DFT results

Calculations on Sr3PtAl3Ge2 in P-62m with r2SCAN yield an absorption cross section per particle volume (C<sub>abs</sub>/V) for a small sphere immersed in water, 400 to 700 nm of 16 μm²/μm³ and an absorption cross section per particle volume (C<sub>abs</sub>/V) for a small sphere immersed in water, 700 to 1350 nm of 4.0 μm²/μm³.

Calculations on orthorhombic Ta<sub>2</sub>Nb<sub>3</sub>B<sub>6</sub> in Cmmm with r2SCAN yield an absorption cross section per particle volume (C<sub>abs</sub>/V) for a small sphere immersed in water, 400 to 700 nm of 14 μm²/μm³ and an absorption cross section per particle volume (C<sub>abs</sub>/V) for a small sphere immersed in water, 700 to 1350 nm of 5.1 μm²/μm³.

Calculations on tetragonal HfCoBC in P4/nmm with r2SCAN yield an absorption cross section per particle volume (C<sub>abs</sub>/V) for a small sphere immersed in water, 400 to 700 nm of 16 μm²/μm³ and an absorption cross section per particle volume (C<sub>abs</sub>/V) for a small sphere immersed in water, 700 to 1350 nm of 4.3 μm²/μm³.

Calculations on ScTi2Sn in Cmcm with r2SCAN yield an absorption cross section per particle volume (C<sub>abs</sub>/V) for a small sphere immersed in water, 400 to 700 nm of 17 μm²/μm³ and an absorption cross section per particle volume (C<sub>abs</sub>/V) for a small sphere immersed in water, 700 to 1350 nm of 4.0 μm²/μm³.